r²SCAN+rVV10 gives ScMg3TiSb4 in Cmc2_1, #36 a density of 5.07 g/cm³, an energy above competing phases of 160 meV/atom, a cohesive energy of 3.36 eV/atom and a states at Fermi level of 0.43 per eV per atom.

r2SCAN gives the (001) Sc3Zr2Co4Pd6Al5 surface in I-4m2, #119 a work function of 4.21 eV.